Bi₂OS₂ (space group P4/nmm), P_S (1-fold site), 25% P-doped by r²SCAN+D3(BJ) (remark: doubtful) → M_tot per cell 1 Bohr magnetons, highest spin magnetic moment among all atomic sites 0.541 Bohr magnetons
KNaOsCl6 (space group P312) by HSE06 hybrid DFT → highest spin magnetic moment among all atomic sites 1.381 Bohr magnetons
Ca₄Se₃ (space group R3̄m), (101̄1)-oriented surface, film 10.6 angstroms in thickness by SG4 (remark: doubtful: the cells may differ in a second way, such as a distortion that only some of them made, so their differences needn't come from the stated change) → DOS near E_F (about ±0.2 eV) 0.352 states/eV per atom
Cs₂SnBr₄I₂ (space group I4/mmm), (100)-oriented surface, film 7.9 angstroms in thickness by AM05 (remark: doubtful: it includes the strain energy of another functional's geometry) → E_surf 0.1 J m⁻²
CaGaAlS₄ (space group C2/c), Co_Ga, 1 in every 6 substituted by r2SCAN meta-GGA → a-axis lattice constant 7.528 angstrom, cell parameter along the b axis 11.30 angstrom, lattice parameter c 7.482 angstrom, average nearest-neighbor distance at the 4-coordinate dopant site 2.257 angstrom, relative variation of the volume per atom -0.213 %
CdAs₂ (space group I4₁22), In_As, 1 in every 16 substituted by r2SCAN meta-GGA → energy of substitution 1.7 eV
NpSeO₅ (space group P2₁/m), atomically thin sheet, 1L by HISS (remark: doubtful) → calculated band-gap energy 4.5 eV
Ta3B2 (space group P4/mbm) by BEEF-vdW → DOS near E_F (about ±0.4 eV) 0.295 states/eV per atom